Computed values

## Ni-Fe compound Ni3Fe (I4/mmm, #139), (001) biaxial strain, ε = -1.2%
GGA-PBEsol results
net magnetic moment: 1.11 μB per atom
measured: unstrained Fe0.25Ni0.75 (Pm-3m): saturation moment per atom = 1.22 μB (single crystal, 300 K, atomically ordered, volume magnetization)

## titanium nickelide (Pm-3m, #221), same cell size and shape as TiPt
r²SCAN results
net magnetic moment: 0.50 μB per atom

## Cr2F3Cl3, 2D form
HSE03 results
net magnetic moment: 0.75 μB per atom

## cesium thallium iron fluoride (CsTl2FeF6) (Fm-3m, #225)
PBE+U results
net magnetic moment: 0.50 μB per atom